Calculated properties

[r²SCAN+rVV10] monoclinic zirconium selenide ZrSe3 (P21/m): static dielectric constant κ = 12.5
[DFT-r2SCAN] tetragonal scandium titanium niobium oxide ScTiNbO6 (P42): static dielectric constant κ = 45.8
[r²SCAN+rVV10] Ra2LaI4Br3 (P21): static dielectric constant κ = 10.0
[DFT-r2SCAN] tetragonal lithium aluminum oxide LiAlO2 (P4/nmm): static dielectric constant κ = 6.5
[DFT-HSE06] alpha-P3N5 (C2/c): static dielectric constant κ = 7.5 [experimental value: P3N5 (amorphous): static permittivity = 4.4 (film, 298 K, plasma-deposited, independent of frequency)]
[DFT-r2SCAN] monoclinic Sc2(CN2)3 (C2/m): static dielectric constant κ = 11.0
[DFT-r2SCAN] cubic K2SiF6 (Fm-3m): static dielectric constant κ = 5.0
[DFT-r2SCAN] monoclinic calcium magnesium gallium nitride CaMg2Ga2N4 (Cm): static dielectric constant κ = 16.5